| Compound | Symmetry | Case | Method | Remark | Isotropic ²⁹Si hyperfine parameter A_iso [MHz] | ²⁹Si dipolar hyperfine coupling T (A∥ = a_iso + 2T) [MHz] |
|---|---|---|---|---|---|---|
| disilicon dinitride oxide | Cmc21 | copper dopant on a silicon site, charge -1, spin 1, about C1 symmetry, nucleus: Si with 1 O at 1.59 Å and 3 N at 1.74 Å, 3.06 Å from the atom with the most spin | PBEsol on HSE06 geometries | the isotropic part lacks core polarization | -5.86 | -1.21 |
| diamond cubic silicon | Fd-3m | vacancy-fluorine pair (V_Si–F_i), charge -1, spin 1, about C3v symmetry, nucleus: Si with 4 Si at 2.36 to 2.37 Å, 2.36 Å from the atom with the most spin, mean of 6 alike | PBEsol on HSE06 geometries | rough, as it's sensitive to the k-mesh; the isotropic part lacks core polarization | -2.95 | -1.72 |
| quartz (silicon dioxide) | P3221 | carbon-gallium pair (C_Si–Ga_Si), charge 0, spin 1/2, about C1 symmetry, nucleus: Si with 4 O at 1.61 to 1.62 Å, 3.52 Å from the atom with the most spin | DD-PBE0 on HSE06 geometries | the isotropic part lacks core polarization | 1.53 | -0.40 |
| 4H-silicon carbide | - | phosphorus-vacancy pair (P_Si–V_C), 4H polytype, charge +2, spin 1/2, on the quasi-cubic site of C and the quasi-cubic site of Si, about C3v symmetry, nucleus: Si with 4 C at 1.88 to 1.89 Å, 4.43 Å from the atom with the most spin, mean of 3 alike | HSE06 | the isotropic part lacks core polarization | -6.24 | -0.31 |
| beta-silicon nitride | - | carbon dopant on a silicon site, charge +1, spin 1/2, about Cs symmetry, nucleus: Si with 4 N at 1.73 to 1.75 Å, 3.35 Å from the atom with the most spin, mean of 2 alike | DD-PBE0 on HSE06 geometries | the isotropic part lacks core polarization | 2.68 | -0.60 |
| zinc-blende SiGe | F-43m | vacancy of Ge next to a vacancy of Si, an ordered alloy, charge +1, spin 1/2, about Cs symmetry, nucleus: Si with 3 Ge at 2.42 to 2.54 Å, 3.65 Å from the atom with the most spin, mean of 2 alike | PBEsol on HSE06 geometries | the isotropic part lacks core polarization | -24.3 | -1.12 |